Simulation summary

According to r²SCAN+rVV10, a free-standing (101) slab of polar orthorhombic (Pca21) HfO2 with 8 cation layers (c-axis polarization, per 36 Å² cell: 1 extra NH2⁻ on the positive side, 1 extra H⁺ on the negative side) (remark: not checked against measurements) has a mean bond length in cation layer 1 (counted from the polarization's positive face) of 2.077 Å, a mean bond length in cation layer 2 (counted from the polarization's positive face) of 2.153 Å, a mean bond length in cation layer 3 (counted from the polarization's positive face) of 2.137 Å, a mean bond length in cation layer 4 (counted from the polarization's positive face) of 2.132 Å, a mean bond length in cation layer 5 (counted from the polarization's positive face) of 2.132 Å and a mean bond length in cation layer 6 (counted from the polarization's positive face) of 2.130 Å.

According to r²SCAN+rVV10, a free-standing (101) film of 3 cation layers cut from non-polar orthorhombic (Pbcn) Hf0.5Zr0.5O2 (indexed on a 4.9 × 5.7 × 5.2 Å cell, Hf and Zr in alternate planes, bare) (remark: not checked against measurements; the film left that phase as it relaxed, and what it became depends on the search) has a mean bond length in cation layer 1 (counted from the face with the higher vacuum level) of 2.111 Å, a mean bond length in cation layer 2 (counted from the face with the higher vacuum level) of 2.098 Å and a mean bond length in cation layer 3 (counted from the face with the higher vacuum level) of 2.000 Å.

According to r²SCAN+rVV10, a free-standing (101) film of 3 cation layers cut from tetragonal (P42/nmc) ZrO2 (indexed on a 3.6 × 3.6 × 5.2 Å cell, with 4 × (O replaced by 2 F) on each face per 45 Å² cell) (remark: not checked against measurements; it may have no barrier to the lower form; only metastable) has a mean bond length in cation layer 1 (counted from the surface, mean of both faces) of 2.082 Å and a mean bond length in cation layer 2 (counted from the surface, mean of both faces) of 2.178 Å.